With r²SCAN+rVV10, we obtain for hexagonal WMo2Se6 in P-6m2 an average net Bader charge per W atom of 1.17 e, an average net Bader charge per Mo atom of 1.06 e and an average net Bader charge per Se atom of -0.55 e.
With HSE, we obtain for HgSb4Se7 in P-3m1 a computed E_g of 0.33 eV.
With r²SCAN+rVV10 shifted to the HSE06 gap, we obtain for TlPb2BrCl4 in C2/m a static index of refraction (electronic only) of 2.19, an electronic part of the relative permittivity (ε_el) of 4.81, an index of refraction at 589 nm of 2.29, a long-wavelength birefringence of 0.084, a 589 nm birefringence of 0.106 and an Abbe number V_d of 17.
With r²SCAN, we obtain for triclinic AgIrBr2F4 in P-1 a ΔH_f of -1.18 eV per atom.